DFT results

interphase-boundary diffusion of Re along coincidence-matched Mo(110)/Ti-terminated TiN(111), domain-matched at 14:13 surface unit cells, 0.8° twist, TiN carrying strains of 0.2% and -2.7% by RPBE (remark: the same calculation in r2SCAN missed its lab check; an idealized interface; may depend on the cell's width) => activation energy in the easiest direction minus the bulk value -0.21 eV, activation energy in the easiest direction minus the bulk value, plus the segregation energy -0.50 eV
Ru diffusion along the coincidence-site-lattice interface between Rh(111) and β-Si3N4(0001), domain-matched at 25:3 surface unit cells, 30° twist, Si3N4 carrying strains of 2% and 2% by RPBE (remark: the same calculation in r2SCAN missed its lab check; an idealized interface; not relaxed in its magnetic state) => activation energy in the easiest direction minus the bulk value -0.86 eV, activation energy in the easiest direction minus the bulk value, plus the segregation energy -0.93 eV